Simulation summary

Sc4Co2Ru (space group R-3m) was studied in r²SCAN, where its mean Bader basin volume (Sc) equals 12.1 Å³, its mean Bader basin volume (Co) equals 25.2 Å³ and its mean Bader basin volume (Ru) equals 23.3 Å³. Within r²SCAN+rVV10, NaSmSe2 (space group R-3m) is found to have a mean Bader basin volume (Na) of 9.6 Å³, a mean Bader basin volume (Sm) of 18.4 Å³ and a mean Bader basin volume (Se) of 38.3 Å³. Within r²SCAN, Ag3ZrF8 (space group Pm-3m) is found to have a mean Bader basin volume (Ag) of 17.0 Å³, a mean Bader basin volume (Zr) of 9.7 Å³ and a mean Bader basin volume (F) of 12.6 Å³. Gd3NpO4Br4 (space group Amm2) was studied in r²SCAN+rVV10, where its mean Bader basin volume (Gd) equals 15.6 Å³, its mean Bader basin volume (Np) equals 19.4 Å³, its mean Bader basin volume (O) equals 12.0 Å³ and its mean Bader basin volume (Br) equals 32.2 Å³. C8H5FO4 (space group P21/m) was studied in r²SCAN+rVV10, where its mean Bader basin volume (C) equals 8.4 Å³, its mean Bader basin volume (H) equals 4.3 Å³, its mean Bader basin volume (O) equals 18.0 Å³ and its mean Bader basin volume (F) equals 14.9 Å³. BaYPdS3 (space group Cmcm) was studied in r²SCAN, where its mean Bader basin volume (Ba) equals 25.8 Å³, its mean Bader basin volume (Y) equals 14.2 Å³, its mean Bader basin volume (Pd) equals 19.0 Å³ and its mean Bader basin volume (S) equals 27.4 Å³. Sc5Mo2 (space group I4/mmm) was studied in r²SCAN, where its mean Bader basin volume (Sc) equals 19.7 Å³ and its mean Bader basin volume (Mo) equals 24.1 Å³. Within r²SCAN, EuCr2B6 (space group Immm) is found to have a mean Bader basin volume (Eu) of 15.5 Å³, a mean Bader basin volume (Cr) of 8.7 Å³ and a mean Bader basin volume (B) of 8.5 Å³. Within r²SCAN+rVV10, KAuSe2 (space group P4/mbm) is found to have a mean Bader basin volume (K) of 20.5 Å³, a mean Bader basin volume (Au) of 24.6 Å³ and a mean Bader basin volume (Se) of 31.2 Å³. Within r²SCAN+rVV10, Sr2RhPd3Bi4 (space group P-4m2) is found to have a mean Bader basin volume (Sr) of 20.4 Å³, a mean Bader basin volume (Rh) of 23.6 Å³, a mean Bader basin volume (Pd) of 23.7 Å³ and a mean Bader basin volume (Bi) of 28.2 Å³. Within r²SCAN, V2W4Mo3 (space group P-3m1) is found to have a mean Bader basin volume (V) of 10.2 Å³, a mean Bader basin volume (W) of 17.5 Å³ and a mean Bader basin volume (Mo) of 15.4 Å³. YScIn2 (space group Pmmm) was studied in r²SCAN, where its mean Bader basin volume (Y) equals 18.6 Å³, its mean Bader basin volume (Sc) equals 13.9 Å³ and its mean Bader basin volume (In) equals 32.4 Å³. Within r²SCAN+rVV10, C12H10AgN5O3 (space group P-1) is found to have a mean Bader basin volume (Ag) of 21.4 Å³, a mean Bader basin volume (C) of 10.1 Å³, a mean Bader basin volume (O) of 16.0 Å³, a mean Bader basin volume (N) of 10.4 Å³ and a mean Bader basin volume (H) of 5.6 Å³. Within r²SCAN, CoSbS3 (space group Pnma) is found to have a mean Bader basin volume (Co) of 9.5 Å³, a mean Bader basin volume (Sb) of 20.8 Å³ and a mean Bader basin volume (S) of 21.4 Å³. HfPd4In3 (space group I4/mmm) was studied in r²SCAN, where its mean Bader basin volume (Hf) equals 13.4 Å³, its mean Bader basin volume (Pd) equals 19.1 Å³ and its mean Bader basin volume (In) equals 16.8 Å³. Sr3Mg3Ga2 (space group Pnma) was studied in r²SCAN, where its mean Bader basin volume (Sr) equals 23.9 Å³, its mean Bader basin volume (Mg) equals 21.6 Å³ and its mean Bader basin volume (Ga) equals 52.9 Å³.